Computed values

GGA-PBE run on Ir4ZnB3 (Pmmm, No. 47) finished: computed band gap = 0.00 eV
HSE run on TlCl (P213, No. 198) finished: computed band gap = 3.52 eV; vs lab value: TlCl (cubic, Pm-3m): band gap 3.2 eV
HSE run on Sr2TaMoO6 (I4/m, No. 87) finished: computed band gap = 1.78 eV
r²SCAN run on LiBaInSb2 (P2/m), no spin finished: computed band gap = 0.28 eV